DFT results

Q: What does a collision-limit estimate on ωB97M-V//PBE0-D3(BJ) give for the gas-phase reaction GaHCl2 → GaCl2 + H (remark: not checked against measurements)?
A: The upper-limit estimate of log10(k<sub>∞</sub> / s⁻¹) at T = 200 °C is -19.1, the upper-limit estimate of log10(k<sub>∞</sub> / s⁻¹) at T = 300 °C is -12.8 and the upper-limit estimate of log10(k<sub>∞</sub> / s⁻¹) at T = 400 °C is -8.5.

Task: estimate the a collision-limit estimate on CCSD(T)//PBE0-D3(BJ) result for the gas-phase reaction Co(acac)(C4H6) → Co(C4H6) + acac (C4H6: butadiene, acac: acetylacetonato) (remark: not checked against measurements; a ground state's spin is unsure; a large T1 diagnostic).
Answer: upper-limit estimate of log10(k<sub>∞</sub> / s⁻¹) at T = 200 °C -29.3, upper-limit estimate of log10(k<sub>∞</sub> / s⁻¹) at T = 300 °C -20.6 and upper-limit estimate of log10(k<sub>∞</sub> / s⁻¹) at T = 400 °C -14.5

Task: estimate the a collision-limit estimate on CCSD(T)//PBE0-D3(BJ) result for the gas-phase reaction GaCl(OiPr)2 → Ga(OiPr)2 + Cl (remark: not checked against measurements).
Answer: upper-limit estimate of log10(k<sub>∞</sub> / s⁻¹) at T = 200 °C -30.4, upper-limit estimate of log10(k<sub>∞</sub> / s⁻¹) at T = 300 °C -22.2 and upper-limit estimate of log10(k<sub>∞</sub> / s⁻¹) at T = 400 °C -16.5

Q: What does a collision-limit estimate on r2SCAN-D4//PBE0-D3(BJ) give for the gas-phase reaction [In(OiPr)3]2 → 2 In(OiPr)3 (remark: not checked against measurements)?
A: The upper-limit estimate of log10(k<sub>∞</sub> / s⁻¹) at T = 200 °C is -4.9, the upper-limit estimate of log10(k<sub>∞</sub> / s⁻¹) at T = 300 °C is -0.6 and the upper-limit estimate of log10(k<sub>∞</sub> / s⁻¹) at T = 400 °C is 2.3.

Task: estimate the a collision-limit estimate on ωB97M-V//PBE0-D3(BJ) result for the gas-phase reaction MnI2 → MnI + I (remark: not checked against measurements).
Answer: upper-limit estimate of log10(k<sub>∞</sub> / s⁻¹) at T = 200 °C -17.9, upper-limit estimate of log10(k<sub>∞</sub> / s⁻¹) at T = 300 °C -11.9 and upper-limit estimate of log10(k<sub>∞</sub> / s⁻¹) at T = 400 °C -7.6

Task: estimate the a collision-limit estimate on r2SCAN-D4//PBE0-D3(BJ) result for the gas-phase reaction TeMe(SH) → TeMe + SH (remark: not checked against measurements; spin-orbit coupling is treated only roughly).
Answer: upper-limit estimate of log10(k<sub>∞</sub> / s⁻¹) at T = 200 °C -7.2, upper-limit estimate of log10(k<sub>∞</sub> / s⁻¹) at T = 300 °C -3.0 and upper-limit estimate of log10(k<sub>∞</sub> / s⁻¹) at T = 400 °C -0.1

Task: estimate the a collision-limit estimate on PBE0-D3(BJ) result for the gas-phase reaction Ag(dmap) → Ag + dmap (dmap: 1-dimethylamino-2-propoxo) (remark: not checked against measurements).
Answer: upper-limit estimate of log10(k<sub>∞</sub> / s⁻¹) at T = 200 °C -3.7, upper-limit estimate of log10(k<sub>∞</sub> / s⁻¹) at T = 300 °C -0.1 and upper-limit estimate of log10(k<sub>∞</sub> / s⁻¹) at T = 400 °C 2.4

Task: estimate the a collision-limit estimate on CCSD(T)//PBE0-D3(BJ) result for the gas-phase reaction [PbF2]2 → 2 PbF2 (remark: not checked against measurements).
Answer: upper-limit estimate of log10(k<sub>∞</sub> / s⁻¹) at T = 200 °C -1.2, upper-limit estimate of log10(k<sub>∞</sub> / s⁻¹) at T = 300 °C 2.1 and upper-limit estimate of log10(k<sub>∞</sub> / s⁻¹) at T = 400 °C 4.5

Q: What does a collision-limit estimate on ωB97M-V//PBE0-D3(BJ) give for the gas-phase reaction ReCp(CO)2(SMe2) → ReCp(CO)(SMe2) + CO (remark: not checked against measurements)?
A: The upper-limit estimate of log10(k<sub>∞</sub> / s⁻¹) at T = 200 °C is -10.8, the upper-limit estimate of log10(k<sub>∞</sub> / s⁻¹) at T = 300 °C is -5.7 and the upper-limit estimate of log10(k<sub>∞</sub> / s⁻¹) at T = 400 °C is -2.1.

Q: What does a collision-limit estimate on ωB97M(2)//PBE0-D3(BJ) give for the gas-phase reaction Ta(NEt)(OtBu)3 → Ta(NEt)(OtBu)2 + OtBu (remark: not checked against measurements)?
A: The upper-limit estimate of log10(k<sub>∞</sub> / s⁻¹) at T = 200 °C is -33.3, the upper-limit estimate of log10(k<sub>∞</sub> / s⁻¹) at T = 300 °C is -23.7 and the upper-limit estimate of log10(k<sub>∞</sub> / s⁻¹) at T = 400 °C is -17.0.

Q: What does a collision-limit estimate on CCSD(T)//PBE0-D3(BJ) give for the gas-phase reaction AlCl3(OH2) → AlCl3 + H2O (remark: not checked against measurements)?
A: The upper-limit estimate of log10(k<sub>∞</sub> / s⁻¹) at T = 200 °C is 4.7, the upper-limit estimate of log10(k<sub>∞</sub> / s⁻¹) at T = 300 °C is 6.7 and the upper-limit estimate of log10(k<sub>∞</sub> / s⁻¹) at T = 400 °C is 8.1.

Q: What does a collision-limit estimate on ωB97M(2)//PBE0-D3(BJ) give for the gas-phase reaction ZnH(NH2) → ZnH + NH2 (remark: not checked against measurements)?
A: The upper-limit estimate of log10(k<sub>∞</sub> / s⁻¹) at T = 200 °C is -23.0, the upper-limit estimate of log10(k<sub>∞</sub> / s⁻¹) at T = 300 °C is -16.0 and the upper-limit estimate of log10(k<sub>∞</sub> / s⁻¹) at T = 400 °C is -11.1.